Computed values

At the r²SCAN+rVV10 level, m-phase HfO2 (P21/c) with a silicon content of 6.25% of all cations (+1% biaxial strain relative to the polar phase's (111) plane, lowest-energy orientation for this phase, one Hf30Si2O64 SQS cell) (remark: the monoclinic phase is strongly distorted) shows a mean Bader charge of Si of 3.31 e, a mean Bader charge of Hf of 2.73 e and a mean Bader charge of O of -1.39 e. According to r²SCAN+rVV10, silicon-doped ZrO2, antipolar orthorhombic phase (Pbca), dopant concentration 6.25% of cation sites (+1% biaxial strain relative to the polar phase's (111) plane, lowest-energy orientation for this phase, one Zr30Si2O64 SQS cell) has a mean Bader charge of Si of 3.27 e, a mean Bader charge of Zr of 2.69 e and a mean Bader charge of O of -1.36 e. According to r²SCAN+rVV10, silicon-doped tetragonal-phase Hf0.5Zr0.5O2 (P42/nmc), doping level 6.25% of cation sites (-1% biaxial strain relative to the polar phase's (111) plane, lowest-energy orientation for this phase, one Hf15Zr15Si2O64 SQS cell) (remark: the tetragonal cell is distorted, and is tetragonal only on average) has a mean Bader charge of Si of 3.31 e, a mean Bader charge of Hf of 2.73 e, a mean Bader charge of Zr of 2.70 e and a mean Bader charge of O of -1.38 e. According to r²SCAN+rVV10, tetragonal (P42/nmc) ZrO2 with Si on 6.25% of the cation sites and uncompensated vacancies on 3.12% of the O sites (stress-free, one quasi-random Zr30Si2O62 cell) has a mean Bader charge of Si of 3.30 e, a mean Bader charge of Zr of 2.62 e and a mean Bader charge of O of -1.37 e.